Cs2AlH4F (P4/mmm) by HSE06 (remark: doubtful: the result may have an error that comes from the set-up or the analysis) → bulk modulus 15 GPa
LaTa2Ru3 (P4/mmm) by PET-OMAD-S (machine-learned potential) → bulk modulus 170 GPa
TaCuGe (Pnma) by PBEsol → bulk modulus 191 GPa
Cu2HgSiS2Se2 (Fmm2) by PBEsol → bulk modulus 75 GPa
Pd10SeS (P-1) by PBEsol → bulk modulus 178 GPa
Zr3S5Te (R3) by PET-OMat-S+D3(BJ) (machine-learned potential) → bulk modulus 34 GPa
CsCdTlCl6 (P312) by PBEsol → bulk modulus 15 GPa
BaFe2Si2 (I4/mmm) by PET-OMat-S (machine-learned potential) → bulk modulus 67 GPa
Sc3RuRh2Ga3 (P-62m) by PET-OMat-S (machine-learned potential) → bulk modulus 117 GPa
copper(II) tantalate (CuTa2O6) (P-1) by PBEsol (remark: not the ground state) → bulk modulus 107 GPa
CuAl2AsSe2 (I-4m2) by PBEsol → bulk modulus 73 GPa
ScCo2Sn (P4/mmm) by r2SCAN → bulk modulus 135 GPa
BaSrAl4O8 (Imm2) by PBEsol → bulk modulus 88 GPa
KCd2F5 (Immm) by PBEsol → bulk modulus 59 GPa
W2Mo13 (P-1) by EAM (force field) → bulk modulus 280 GPa
Ba5Se4Te (Immm) by MACE-MPA-0 (machine-learned potential) → bulk modulus 37 GPa
SrMg2Zn2O5 (C2/m) by rigid-ion Morse (force field) → bulk modulus 105 GPa
Sn2GeSi (Pm) by PET-OMAD-S (machine-learned potential) → bulk modulus 53 GPa
Y3AuZn2 (P-3m1) by PET-OMat-S (machine-learned potential) → bulk modulus 66 GPa
CdGa2SnO6 (C2/c) by MACE-MPA-0 (machine-learned potential) → bulk modulus 106 GPa
NbNiCuAl (I-4m2) by PBEsol → bulk modulus 184 GPa
TaNiPdAu (F222) by HSE12s → bulk modulus 224 GPa
Sc3NiZn2 (P2/m) by MACE-MPA-0 (machine-learned potential) → bulk modulus 76 GPa
Hf2ZnN (R-3m) by PBEsol → bulk modulus 153 GPa